First-principles data

Within PET-OMat-S (machine-learned potential), TiIrNi$_{2}$Ge$_{2}$ (P4mm, No. 99) is found to have a Voigt–Reuss–Hill shear modulus of 49.91 GPa, a Hill-averaged Young's modulus of 136.9 GPa, an elastic constant C$_{11}$ of 215.2 GPa, an elastic constant C$_{12}$ of 148.8 GPa, an elastic constant C$_{13}$ of 152.6 GPa and an elastic constant C$_{33}$ of 284.8 GPa. Within r2SCAN, Ca$_{2}$ScAgTe$_{4}$ (P2/m, No. 10) is found to have a Voigt–Reuss–Hill shear modulus of 23.52 GPa, a Hill-averaged Young's modulus of 60.60 GPa, a Poisson's ratio (Hill) of 0.288, a polycrystalline P-wave velocity of 3.891 km s⁻¹ and a transverse elastic wave velocity in the polycrystal of 2.123 km s⁻¹. Within PET-OMat-S (machine-learned potential), Ga$_{6}$InP$_{6}$Sb (R3m, No. 160) is found to have a Voigt–Reuss–Hill shear modulus of 38.73 GPa, a Hill-averaged Young's modulus of 96.97 GPa, an elastic constant C$_{11}$ of 119.5 GPa, an elastic constant C$_{12}$ of 37.54 GPa, an elastic constant C$_{13}$ of 33.56 GPa and an elastic constant C$_{33}$ of 139.0 GPa. hcp Li (P63/mmc) was studied in PBEsol (remark: doubtful: the result may have an error that comes from the set-up or the analysis), where its Voigt–Reuss–Hill shear modulus equals 4.52 GPa and its Hill-averaged Young's modulus equals 12.23 GPa. In the lab, Li (bcc, Im-3m) shows a Young's modulus of 11.7 GPa. In the lab, Li (phase not stated) shows a shear modulus of 4.2 GPa (83 K, low reliability). NaLiNb$_{2}$Te$_{4}$ (P$\bar{3}$m1, No. 164) (on the lattice of NaLiNb2Se4) was studied in PBEsol, where its Voigt–Reuss–Hill shear modulus equals 66.04 GPa, its Hill-averaged Young's modulus equals 170.7 GPa, its elastic constant C$_{11}$ equals 208.0 GPa, its elastic constant C$_{12}$ equals 84.34 GPa and its elastic constant C$_{13}$ equals 114.3 GPa. Within vdW-DF2, Li3NbO4 (I4/mmm) is found to have a Voigt–Reuss–Hill shear modulus of 79.13 GPa, a Hill-averaged Young's modulus of 184.8 GPa, an elastic constant C$_{11}$ of 285.4 GPa, an elastic constant C$_{12}$ of 90.33 GPa and an elastic constant C$_{13}$ of 49.75 GPa. Cs4CdZnSn2 (C2/m) was studied in PBEsol, where its Voigt–Reuss–Hill shear modulus equals 4.95 GPa, its Hill-averaged Young's modulus equals 13.09 GPa, its Poisson's ratio (Hill) equals 0.323, its polycrystalline P-wave velocity equals 2.032 km s⁻¹ and its transverse elastic wave velocity in the polycrystal equals 1.039 km s⁻¹. Within PET-OMAD-S (machine-learned potential), SrRh$_{6}$Sn$_{3}$As (P$\bar{6}$m2, No. 187) is found to have a Voigt–Reuss–Hill shear modulus of 64.74 GPa, a Hill-averaged Young's modulus of 170.1 GPa, an elastic constant C$_{11}$ of 230.9 GPa, an elastic constant C$_{12}$ of 115.0 GPa, an elastic constant C$_{13}$ of 116.0 GPa and an elastic constant C$_{33}$ of 214.7 GPa. Mo3Au5 (Cmmm) was studied in PET-OMat-S (machine-learned potential), where its Voigt–Reuss–Hill shear modulus equals 40.35 GPa, its Hill-averaged Young's modulus equals 111.8 GPa, its Poisson's ratio (Hill) equals 0.386, its polycrystalline P-wave velocity equals 3.749 km s⁻¹, its transverse elastic wave velocity in the polycrystal equals 1.618 km s⁻¹ and its Debye temperature from elastic constants equals 211.1 K. RaSnH6 (R-3) was studied in PET-MAD-S 1.6+D3(BJ) (machine-learned potential), where its Voigt–Reuss–Hill shear modulus equals 15.41 GPa, its Hill-averaged Young's modulus equals 38.99 GPa, its elastic constant C$_{11}$ equals 55.70 GPa, its elastic constant C$_{12}$ equals 6.88 GPa, its elastic constant C$_{13}$ equals 7.40 GPa and its elastic constant C$_{33}$ equals 103.7 GPa. Within LDA, Ca$_{2}$ZnO$_{3}$ (P$\bar{3}$m1, No. 164) is found to have a Voigt–Reuss–Hill shear modulus of 66.37 GPa, a Hill-averaged Young's modulus of 173.5 GPa, an elastic constant C$_{11}$ of 239.1 GPa, an elastic constant C$_{12}$ of 121.6 GPa and an elastic constant C$_{13}$ of 93.63 GPa. Within PET-OMat-S (machine-learned potential), MgPtGa (I4mm) is found to have a Voigt–Reuss–Hill shear modulus of 32.18 GPa, a Hill-averaged Young's modulus of 87.18 GPa, an elastic constant C$_{11}$ of 122.7 GPa, an elastic constant C$_{12}$ of 112.1 GPa, an elastic constant C$_{13}$ of 73.58 GPa and an elastic constant C$_{33}$ of 138.3 GPa. Nb$_{3}$W$_{5}$ (Im$\bar{3}$m, No. 229) was studied in PET-OMat-S (machine-learned potential), where its Voigt–Reuss–Hill shear modulus equals 82.70 GPa, its Hill-averaged Young's modulus equals 223.1 GPa, its elastic constant C$_{11}$ equals 384.1 GPa, its elastic constant C$_{12}$ equals 176.3 GPa, its elastic constant C$_{44}$ equals 70.96 GPa and its Poisson's ratio (Hill) equals 0.349. Ta3W4 (R3m) was studied in SevenNet-0 (machine-learned potential), where its Voigt–Reuss–Hill shear modulus equals 48.66 GPa, its Hill-averaged Young's modulus equals 137.9 GPa, its elastic constant C$_{11}$ equals 348.8 GPa, its elastic constant C$_{12}$ equals 252.1 GPa, its elastic constant C$_{13}$ equals 236.5 GPa and its elastic constant C$_{33}$ equals 356.5 GPa. Within PBEsol, Cs$_{2}$Zn$_{2}$SbP (P$\bar{6}$m2, No. 187) is found to have a Voigt–Reuss–Hill shear modulus of 18.94 GPa, a Hill-averaged Young's modulus of 47.11 GPa, an elastic constant C$_{11}$ of 73.58 GPa, an elastic constant C$_{12}$ of 29.06 GPa, an elastic constant C$_{13}$ of 8.94 GPa and an elastic constant C$_{33}$ of 47.80 GPa. La$_{2}$O$_{3}$ (P$\bar{3}$m1, No. 164) (on the lattice of Pu2O3) was studied in PET-OMat-S (machine-learned potential), where its Voigt–Reuss–Hill shear modulus equals 59.28 GPa, its Hill-averaged Young's modulus equals 161.2 GPa, its elastic constant C$_{11}$ equals 309.6 GPa, its elastic constant C$_{12}$ equals 213.0 GPa, its elastic constant C$_{13}$ equals 149.6 GPa and its elastic constant C$_{33}$ equals 190.9 GPa.